When TaNi7 [P-6m2, hexagonal] is calculated with SG4, the density of states within about 0.4 eV of the Fermi level is 1.450 states/eV per atom.

We ran HSE06 on a silicon-for-gallium substitution (Si_Ga) in Sc5Ga2Te [Fmmm, orthorhombic] (1 out of 8) and found that its density of states within about 0.4 eV of the Fermi level is 0.766 states/eV per atom.

When a neutral nitrogen vacancy defect (Vac_N) (next to 1 Al and 3 Ga) in GaAl3N3As [P3m1, trigonal] (32 atoms/cell) is calculated with LDA, the density of states within about 0.4 eV of the Fermi level is 0.147 states/eV per atom.

When a neutral hydrogen vacancy defect (Vac_H) (9-fold site) in gadolinium(III) hydride (GdH3) [P-3c1, trigonal] (24 atoms/cell) is calculated with r2SCAN, the density of states within about 0.4 eV of the Fermi level is 0.041 states/eV per atom, the net spin moment of the cell is 42.99 μB and the largest spin moment on one atom is 6.860 μB.

We ran vdW-DF3-opt2 on SrRuZnP [P4/nmm, tetragonal] and found that its density of states within about 0.4 eV of the Fermi level is 0.446 states/eV per atom.

We ran r2SCAN on an iron-for-copper substitution (Fe_Cu) in Ru3CuAl6 [C2, monoclinic] (1 out of 4) and found that its density of states within about 0.4 eV of the Fermi level is 0.313 states/eV per atom.

When a molybdenum-for-scandium substitution (Mo_Sc) (site 3 of 3) in Sc5S6 [C2/m, monoclinic] (1 out of 15) is calculated with HSE06, the density of states within about 0.4 eV of the Fermi level is 0.276 states/eV per atom.

When an aluminum-for-gallium substitution (Al_Ga) in Cu7GaSi2 [I4/mmm, tetragonal] (1 out of 5) is calculated with r2SCAN, the density of states within about 0.4 eV of the Fermi level is 0.294 states/eV per atom.

When a neutral palladium vacancy defect (Vac_Pd) (next to 6 Cu and 6 Pd) in Pd5Cu4 [I4/mmm, tetragonal] (27 atoms/cell) is calculated with r2SCAN+D3(BJ)-ATM, the density of states within about 0.4 eV of the Fermi level is 0.830 states/eV per atom.

When B2 ruthenium monoaluminide is calculated with LDA, the density of states within about 0.4 eV of the Fermi level is 0.755 states/eV per atom.

When La8Ge3AsTe4 [R-3m, rhombohedral] is calculated with r2SCAN+rVV10, the density of states within about 0.4 eV of the Fermi level is 0.237 states/eV per atom.

We ran rev-vdW-DF2 on HfTiSe3Te [P21/m] and found that its density of states within about 0.4 eV of the Fermi level is 0.401 states/eV per atom.